At the rev-vdW-DF2 level, the reaction Ti(cyclo[CCHCHCHCH])(Cp)* → Ti(Cp)* + cyclo[CCHCHCHCH]* on Si-terminated C49-TiSi2(021) (axes a < c < b) (remark: the surface itself rearranges) shows a d(Ti–C) at the transition state for the bond being cleaved of 2.66 Å, an imaginary frequency of the transition state (magnitude, rigid slab) of 53 cm-1, a net QTAIM charge on the adsorbate in the transition state of -0.31 e and a ZPVE correction to the forward barrier height of -0.07 eV.